compound, symmetry, case, method, result
SrCu2Be3, P6/mmm, -, r2SCAN, theoretical density 4.71 g/cm³; atomisation energy per atom 3.35 eV atom⁻¹; DOS at the Fermi level 0.327 per eV per atom
LiCu2VS4, P-42m, -, r2SCAN+rVV10, formation energy per atom -0.88 eV atom⁻¹
BaGeB2O6, R-3, temperature: 300, Boltzmann equation in PET-MAD (on a structure that the potential relaxed and DFT didn't), "average phonon thermal conductivity at 300 K from Boltzmann transport with an ML potential 5.20 W m-1 K-1; lattice thermal conductivity (LTC) along the highest-LTC direction, MLFF-based BTE, 300 K 5.80 W m-1 K-1; lowest directional lattice thermal conductivity at 300 K from the Boltzmann transport equation with a machine-learning interatomic potential 4.00 W m-1 K-1; lattice thermal conductivity anisotropy ratio κ_max/κ_min at 300 K (BTE, machine-learned potential) 1.46; κL,avg (300 K, isotopically pure, BTE, MLIP) 5.20 W m-1 K-1; MLIP-BTE average phonon linewidth normalized by frequency at 300 K 1.9 %"
IrSn₄, Ccce, -, r2SCAN, solar absorption efficiency of a flat surface 40 %; plasmonic quality factor −ε1/ε2 at 633 nm 0.00; reflectance (633 nm) 56 %; daylight transmittance at a film thickness of 10 nm 15 %; 633 nm reflectivity contrast between light polarizations 3 points; redness minus yellowness (a* − b*) 0.00
Lu₂RhPd, Fm3̄m, -, r2SCAN, formation energy per atom -0.97 eV atom⁻¹
ReSeS, F-43m, -, "r2SCAN, of the electrons alone", index of refraction 3.655; birefringence δ 0.000
Mo₂AlSi₂, I4/mmm, -, r2SCAN, theoretical density 6.45 g/cm³; atomisation energy per atom 5.08 eV atom⁻¹; DOS at the Fermi level 0.691 per eV per atom
Cs₂CeBr₆, P3̄m1, -, r2SCAN+rVV10, formation energy per atom -1.99 eV atom⁻¹